{"compound": "Mg3Zn5S5Te3", "space_group": "P3m1", "method": "PET-OMat-S (machine-learned potential)", "formation energy from the elements [eV atom⁻¹]": -0.82}